DFT results

Formula	Case	Theory	Remark	(+4/+3) charge transition level above the a-In2O3 VBM [eV]	(+1/0) charge transition level above the a-In2O3 VBM [eV]
Cu_In near the a-HfO2/a-In2O3 interface	distance from interface 1 into the amorphous In2O3: 3.2 Å	TASK	one site in one model; one charge is only metastable; the glass itself may hold the carrier; includes a wider rearrangement of the stack; involves a charge at which the stack's own anions bond to each other	-0.70	-0.52